formula, space group, system, functional, remark, highest optical phonon frequency at Γ [cm^-1]
TaTiLaO6, P-31c, -, PBEsol, without LO-TO splitting, 742
Li2GeSiS4, Fmm2, -, r2SCAN, without LO-TO splitting, 529
SnIn3AgAu, Pmm2, -, HSE06, without LO-TO splitting, 145
ordered Mg0.5Zn0.5S, R3m, -, PBEsol, without LO-TO splitting, 362
Ga3In2BP6, Pmm2, -, PBEsol, without LO-TO splitting, 602
ZrMoNiSi3, Amm2, on the lattice of ZrHfNiSi3, MACE-MPA-0 (machine-learned potential), without LO-TO splitting, 314
GaNiTa, F-43m, +2% biaxial strain in the (001) plane, PBEsol, without LO-TO splitting, 264
Al4Co5Si, P4/mmm, -, PBEsol, without LO-TO splitting, 413
HgCd2Se2Te, P3m1, -, PBEsol, without LO-TO splitting, 178
SnAlTe3, P-31m, +1% biaxial strain in the (0001) plane, r²SCAN+rVV10, without LO-TO splitting, 270
RhCuTe4, P2/m, +0.8% uniaxial strain along [100], r2SCAN, without LO-TO splitting, 226
Au2BaB2, I4/mmm, -, MACE-MPA-0 (machine-learned potential), without LO-TO splitting, 338
NiMn2Cr, Fm-3m, +2.4% biaxial strain in the (001) plane, PET-OMat-S (machine-learned potential), without LO-TO splitting, 238
Pb2SSe, C2/m, -, PET-OMAD-S (machine-learned potential), without LO-TO splitting, 194
Ir5Mo, Cmmm, on the lattice of CrIr5, PBEsol, without LO-TO splitting, 251
ordered Cs2Se0.5Te0.5, P4/mmm, -, r2SCAN, without LO-TO splitting, 93